Calculated properties

Task: estimate the HSE06 result for the (1 0 0) surface of HfSe₃ in P2₁/m (terminated by Se over Se and Hf, from the bulk band edges).
Answer: electron affinity (EA) 4.5 eV

Q: What does r2SCAN+rVV10 give for the neutral selenium vacancy (VSe) in monoclinic As₂Se₃ (lattice site 4e, (x, y, z) = (0.13, 0.62, 0.6), at the Se-rich chemical potential)?
A: The defect formation energy (no ionic relaxation) is 1.81 eV and the change in total magnetic moment is 0.0 Bohr magnetons.

Task: estimate the r2SCAN with HSE06 band edges result for a nitrogen substitutional on oxygen (NO) in paracelsian-type Ga₂SrSi₂O₈ (on the 4e position, fractional coordinates 0.27, 0.64, 0.01).
Answer: transition level ε(2+/+) measured from the VBM 0.58 eV, transition level ε(2+/+) measured down from the CBM 5.38 eV, transition level ε(+/0) measured from the VBM 0.72 eV, transition level ε(+/0) measured down from the CBM 5.25 eV, transition level ε(0/-) measured from the VBM 3.09 eV and transition level ε(0/-) measured down from the CBM 2.87 eV

Q: What does r2SCAN with HSE06 band edges give for interstitial Li in SiC in P3m1 (in the growth that favours it most)?
A: The formation energy in the +1 charge state with the Fermi level at the valence band maximum is -0.08 eV and the formation energy in the 0 charge state with the Fermi level at the valence band maximum is 2.50 eV.

Q: What does r2SCAN+rVV10 with HSE06 band edges give for As on Se's site in β-GaSe in P63/mmc?
A: The transition level ε(0/-) measured from the VBM is 0.06 eV and the transition level ε(0/-) measured down from the CBM is 1.82 eV.

Task: estimate the r2SCAN+rVV10 with HSE06 band edges result for an indium substitutional on cadmium (InCd) in CdSe in P6₃mc (Wyckoff site 2b, x = 1/3, y = 2/3, z = 0.25).
Answer: transition level ε(+/0) measured from the VBM 1.54 eV and transition level ε(+/0) measured down from the CBM 0.02 eV

Task: estimate the HSE06 result for the (0 0 1) surface of CdAg₂GeTe₂Se₂ in C2 (terminated by half a layer of Cd over Te, from the bulk band edges).
Answer: electron affinity (EA) 4.8 eV

Task: estimate the r2SCAN with HSE06 band edges result for Ge vacancy in 4H-Ge in P63/mmc (site 4e at 0 0 0.09) (remark: In silicon so small a cell misses the pairing of the vacancy's bonds, so +1 comes out stable, which it isn't, and in r2SCAN the levels were 0.4 eV off).
Answer: transition level ε(0/-) measured from the VBM 0.02 eV, transition level ε(0/-) measured down from the CBM 0.55 eV, transition level ε(-/2-) measured from the VBM 0.09 eV and transition level ε(-/2-) measured down from the CBM 0.48 eV

Q: What does r2SCAN with HSE06 band edges give for the oxygen self-interstitial (Oᵢ) in Ti₇LiCs₃O₁₆ in P1 (defect formation energy minimized over growth conditions)?
A: The formation energy in the +2 charge state with the Fermi level at the valence band maximum is -0.44 eV, the formation energy in the +1 charge state with the Fermi level at the valence band maximum is 0.35 eV, the formation energy in the 0 charge state with the Fermi level at the valence band maximum is 1.84 eV, the formation energy in the -1 charge state with the Fermi level at the valence band maximum is 4.74 eV and the formation energy in the -2 charge state with the Fermi level at the valence band maximum is 6.60 eV.

Task: estimate the PBE0 result for a sulfur substitutional on oxygen next to a lanthanum substitutional on hafnium (SO–LaHf) in monoclinic HfO₂ in P2₁/c (remark: the host may rearrange around La_Hf–S_O(+3); a level of La_Hf–S_O may be missing).
Answer: pairing energy ((La_Hf-S_O)³⁺ from La_Hf⁻ + S_O⁴⁺, positive means attraction) 1.48 eV

Q: What does r2SCAN+rVV10 give for the (0 1 0) surface of C₁₅H₁₅Cl₅Cu₅N₃S₃ in Cm (terminated by H over H, CN, C₂H₂ and Cl, from the bulk band edges)?
A: The ionisation energy is 3.2 eV.

Task: estimate the HSE06 result for the (10-10) surface of SrZnNiF6 in P-31c (ending in Zn (out of ZnNi) over half a plane of F, half a plane of F, Ni (out of ZnNi) and Sr2F4, from the bulk band edges).
Answer: electron affinity (EA) 1.7 eV